First-principles data

We ran DFT (r2SCAN) on a Ge-for-Al substitution (Ge_Al) in intermetallic Y₂Pt₃Al (P6₃/mmc) (25% Ge-doped) and found that its density of states within about 0.4 eV of the Fermi level is 0.433 states/eV per atom.

We ran HSE12s on Ba₄GeP (P4/mmm) and found that its density of states within about 0.4 eV of the Fermi level is 0.490 states/eV per atom.

We ran hybrid DFT (HSE06) on C substituting for O (5-fold site) in MgCu2O3 (Pmmn) (16.7% C) and found that its density of states within about 0.4 eV of the Fermi level is 0.206 states/eV per atom.

We ran DFT (LDA) on Ru5Co2 (R-3m) and found that its density of states within about 0.4 eV of the Fermi level is 1.235 states/eV per atom, its spin polarisation near the Fermi level is -13.87 % and its largest spin moment on one atom is 1.414 μB.

We ran hybrid DFT (HSE06) on Y2Pd3AgAl4 (P-4m2) and found that its density of states within about 0.4 eV of the Fermi level is 0.492 states/eV per atom.

When Ga substituting for Zn in TiFe4Zn (F-43m) (1 in 4) is calculated with DFT (r2SCAN) (remark: doubtful), the density of states within about 0.4 eV of the Fermi level is 0.752 states/eV per atom, the spin polarisation near the Fermi level is -36.28 %, the net spin moment of the cell is 28.73 μB and the largest spin moment on one atom is 2.336 μB.

We ran DFT (r2SCAN) on a neutral vacancy on the Ta sublattice (V_Ta) in titanium tantalum copper germanide TiTaCu₂Ge₄ (P4mm) (simulation box of 32 atoms) and found that its density of states within about 0.4 eV of the Fermi level is 0.360 states/eV per atom.

When a Mn-for-Fe substitution (Mn_Fe) in LaFeCN (P4/nmm) (on 1 of 8 sublattice sites) is calculated with DFT (r2SCAN), the density of states within about 0.4 eV of the Fermi level is 0.313 states/eV per atom, the spin polarisation near the Fermi level is 27.71 %, the net spin moment of the cell is 13.9 μB and the largest spin moment on one atom is 2.125 μB.

We ran TM on a Bi-for-Ta substitution (Bi_Ta) in B1 tantalum monocarbide (on 1 of 27 sublattice sites) and found that its density of states within about 0.4 eV of the Fermi level is 0.276 states/eV per atom.

We ran DFT (PBEsol) on a Ga-for-Pt substitution (Ga_Pt) (next to 4 Cu and 8 Pt) in intermetallic WPt₆Cu (P4/mmm) (on 1 of 24 sublattice sites) and found that its density of states within about 0.4 eV of the Fermi level is 0.589 states/eV per atom.

When Pd5Au2Ag (Pbam) is calculated with OFR2, the density of states within about 0.4 eV of the Fermi level is 1.113 states/eV per atom.

When a Fe-for-Ti substitution (Fe_Ti) in calcium titanium oxide CaTi₂O₄ (Cmcm) (on 1 of 12 sublattice sites) is calculated with r2SCAN+rVV10, the density of states within about 0.4 eV of the Fermi level is 0.346 states/eV per atom, the spin polarisation near the Fermi level is -30.80 %, the net spin moment of the cell is 2.031 μB and the largest spin moment on one atom is 3.382 μB.

When a Zn-for-Ge substitution (Zn_Ge) (next to 4 Ni, 4 Pd and 1 Ti) in titanium palladium nickel germanide TiPdNi₂Ge₂ (P4mm) (on 1 of 8 sublattice sites) is calculated with optB88-vdW, the density of states within about 0.4 eV of the Fermi level is 0.905 states/eV per atom, the net spin moment of the cell is 0.027 μB and the largest spin moment on one atom is 0.003 μB.

When a neutral Ga vacancy in RhCoZnGa (F-43m) (32-atom cell) is calculated with DFT (PBEsol) (remark: doubtful), the density of states within about 0.4 eV of the Fermi level is 0.958 states/eV per atom.

We ran BEEF-vdW on a neutral vacancy on the As sublattice (V_As) (4-fold site) in Sr₂Pd₄GeAs₃ (P4̄m2) (simulation box of 30 atoms) and found that its density of states within about 0.4 eV of the Fermi level is 0.543 states/eV per atom.

We ran mBEEF on a neutral Mn-on-P antisite (site 1 of 3) in La2MnIr3P4 (P-4m2) (30-atom cell) and found that its density of states within about 0.4 eV of the Fermi level is 0.469 states/eV per atom, its spin polarisation near the Fermi level is 5.78 %, its net spin moment of the cell is 13.85 μB and its largest spin moment on one atom is 3.673 μB.

We ran MS1 on a neutral vacancy on the Se sublattice (V_Se) (6-fold site) in calcium yttrium selenide Ca₆YSe₈ (Fm3̄m) (simulation box of 30 atoms) and found that its density of states within about 0.4 eV of the Fermi level is 0.004 states/eV per atom.

We ran hybrid DFT (HSE06) on a Mn-for-Cu substitution (Mn_Cu) (site 2 of 2) in yttrium copper telluride Y₂Cu₂Te (P6̄m2) (12.5% Mn-doped) and found that its density of states within about 0.4 eV of the Fermi level is 0.480 states/eV per atom, its spin polarisation near the Fermi level is -13.11 % and its largest spin moment on one atom is 4.237 μB.

When Cu3AsSe4 (P-43m) is calculated with optB86b-vdW, the density of states within about 0.4 eV of the Fermi level is 0.476 states/eV per atom.

When a neutral Sb vacancy (site 3 of 7) in Ti4GeSb7 (Pm) (24-atom cell) is calculated with DFT (PBEsol), the density of states within about 0.4 eV of the Fermi level is 0.559 states/eV per atom.

We ran DFT (r2SCAN) on intermetallic TiNb₅Co₈Ag₂ (P2/m) and found that its density of states within about 0.4 eV of the Fermi level is 0.567 states/eV per atom, its spin polarisation near the Fermi level is 43.08 % and its largest spin moment on one atom is 1.460 μB.

We ran hybrid DFT (HSE06) on a neutral vacancy on the Te sublattice (V_Te) (site 2 of 3) in In₄GaTe₃Se₂ (Cm) (simulation box of 30 atoms) and found that its density of states within about 0.4 eV of the Fermi level is 0.291 states/eV per atom.

We ran DFT (PBEsol) on a neutral Pt vacancy (next to 4 Mo and 8 Pt) in MgMoPt6 (P4/mmm) (32-atom cell) and found that its density of states within about 0.4 eV of the Fermi level is 0.658 states/eV per atom.

We ran HSE12s on a Pt-for-Pd substitution (Pt_Pd) (13-fold site) in lanthanum rhodium palladium boride La₂Rh₂Pd₄B (P4/mmm) (on 1 of 16 sublattice sites) (remark: doubtful) and found that its density of states within about 0.4 eV of the Fermi level is 0.146 states/eV per atom.

When a neutral Al antisite on the W site (Al_W) in intermetallic WRu₄Al₃ (I4/mmm) (simulation box of 32 atoms) is calculated with DFT (PBEsol), the density of states within about 0.4 eV of the Fermi level is 0.489 states/eV per atom.

When the molybdenum nickel silicide MoNiSi (Pnma) is calculated with DFT (r2SCAN), the density of states within about 0.4 eV of the Fermi level is 0.669 states/eV per atom.

When Pt substituting for Pd (site 1 of 2) in MgPd2Cu (I4/mmm) (1 in 16) is calculated with BEEF-vdW, the density of states within about 0.4 eV of the Fermi level is 0.237 states/eV per atom.

We ran DFT (PBEsol) on a vanadium-for-Al substitution in B2 nickel monoaluminide (Pm3̄m) (on 1 of 16 sublattice sites) and found that its density of states within about 0.4 eV of the Fermi level is 0.544 states/eV per atom, its spin polarisation near the Fermi level is 0.66 %, its net spin moment of the cell is 0.697 μB and its largest spin moment on one atom is 0.334 μB.

When the palladium copper selenide Pd₃CuSe₆ (R3) is calculated with optB86b-vdW, the density of states within about 0.4 eV of the Fermi level is 0.450 states/eV per atom.

We ran DFT (r2SCAN) on intermetallic ScZn₄Ga₂ (P2/m) and found that its density of states within about 0.4 eV of the Fermi level is 0.289 states/eV per atom.

We ran DFT (r2SCAN) on a Te-for-Se substitution (Te_Se) in cesium cobalt selenide CsCo₂Se₂ (I4/mmm) (on 1 of 10 sublattice sites) and found that its density of states within about 0.4 eV of the Fermi level is 0.386 states/eV per atom, its spin polarisation near the Fermi level is -59.90 %, its net spin moment of the cell is 24.98 μB and its largest spin moment on one atom is 2.282 μB.

We ran r2SCAN+rVV10 on a N-for-Te substitution (N_Te) in Cu₂AlTeSe₂ (Cm) (on 1 of 6 sublattice sites) and found that its density of states within about 0.4 eV of the Fermi level is 0.569 states/eV per atom.